compound  symmetry  case  theory  remark  result
PbSi₃Ge₄  P3m1  biaxially strained by -3% in the (0001) plane  MACE-MPA-0 (machine-learned potential)  -  atomic volume 23 Å³/atom
FeOsBi2I2  P2/m  +3% biaxial strain in the (100) plane  DFT (PBE)  -  net magnetic moment μ 0.3 μ_B/atom
CdSbAlS4  I-4  -  revPBE  doubtful: it includes the strain energy of another functional's geometry  formation enthalpy -0.5 eV per atom
BiSbTe₃  P2₁/m  biaxially strained by -0.5% in the (001) plane  MACE-MPA-0+D3(BJ) (machine-learned potential)  -  atomic volume 33 Å³/atom